We ran HSE12 on the (10-11) surface of Co2Al3 (R-3m) (4.7 Å film) (remark: doubtful) and found that its spin polarisation near the Fermi level is 95.94 %.
When the (1 1 0) facet of NiPt2CoFe2 (P4mm) (thickness t = 5.6 Å) is calculated with mTASK (remark: doubtful), the spin polarisation near the Fermi level is -67.89 %.
When L12 Fe3Ge is calculated with r²SCAN+rVV10 (remark: doubtful), the spin polarisation near the Fermi level is 2.82 %.
We ran DFT (r2SCAN) on the (0 0 1) facet of Co3Si (Cmcm) (thickness t = 10.9 Å) (remark: doubtful) and found that its spin polarisation near the Fermi level is -34.69 %.
When the (1 1 0) facet of gadolinium phosphide (Fm-3m) (thickness t = 10.0 Å) is calculated with DFT (LDA) (remark: doubtful), the spin polarisation near the Fermi level is 17.45 %.
When monoclinic barium iridate (C2/m) is calculated with DFT (r2SCAN) (remark: doubtful: the average over energy may be far from the value at the Fermi level itself, and can even change the other way), the spin polarisation near the Fermi level is -37.92 %.
We ran DFT (r2SCAN) on the point defect Co_Fe in FeV4Ge3 (C2/c) (1/4 substitution) (remark: doubtful: the cells may be in different spin or electronic states, so their differences needn't come from the stated change) and found that its spin polarisation near the Fermi level is -7.34 % and its net spin moment of the cell is 10.46 μB.
We ran DFT (r2SCAN) on the point defect Fe_Pt in PtMg2Sr (R3m) (1/8 substitution) and found that its spin polarisation near the Fermi level is -4.52 % and its largest spin moment on one atom is 3.026 μB.